Calculated properties

BaSnS3 [No. 221] was studied in DFT-r2SCAN, where its D(E) averaged from about 0.4 eV below to about 0.4 eV above EF equals 0.390 states/eV per atom.
Ni5Ru3Si12 [No. 21] was studied in DFT-PBEsol, where its D(E) averaged from about 0.4 eV below to about 0.4 eV above EF equals 0.487 states/eV per atom.
TaNbVN3 [No. 156] was studied in DFT-r2SCAN, where its D(E) averaged from about 0.4 eV below to about 0.4 eV above EF equals 0.138 states/eV per atom.
Sr5CaZn6 [C2/m] was studied in DFT-HSE06, where its D(E) averaged from about 0.4 eV below to about 0.4 eV above EF equals 0.620 states/eV per atom.
Within r²SCAN+SOC, Ti4AuN3 [No. 194] is found to have a D(E) averaged from about 0.4 eV below to about 0.4 eV above EF of 0.430 states/eV per atom.
A neutral H interstitial in Ti3CrN4 [Pmmm] (32-atom cell) was studied in OFR2, where its D(E) averaged from about 0.4 eV below to about 0.4 eV above EF equals 0.411 states/eV per atom, its spin polarisation in the vicinity of the Fermi level equals 3.38 % and its max. atomic spin moment ms equals 2.360 μ_B.
Within DFT-r2SCAN, Ti3FeAl3Si2 [No. 189] is found to have a D(E) averaged from about 0.4 eV below to about 0.4 eV above EF of 0.693 states/eV per atom.
Within DFT-PBEsol, LiNi2Si [No. 225] is found to have a D(E) averaged from about 0.4 eV below to about 0.4 eV above EF of 0.545 states/eV per atom.
6R-tantalum diselenide was studied in vdW-DF2, where its D(E) averaged from about 0.4 eV below to about 0.4 eV above EF equals 0.573 states/eV per atom.
Within DFT-r2SCAN, a neutral Cu-on-Ag antisite in Au4AgCu2 [Pbam] (28-atom cell) is found to have a D(E) averaged from about 0.4 eV below to about 0.4 eV above EF of 0.288 states/eV per atom.
Within DFT-HSE06, Hf6NiSe2 [P31m] is found to have a D(E) averaged from about 0.4 eV below to about 0.4 eV above EF of 0.454 states/eV per atom.
V4AlSe8 [F-43m] was studied in vdW-DF-cx, where its D(E) averaged from about 0.4 eV below to about 0.4 eV above EF equals 0.385 states/eV per atom, its spin polarisation in the vicinity of the Fermi level equals -22.43 % and its max. atomic spin moment ms equals 1.379 μ_B.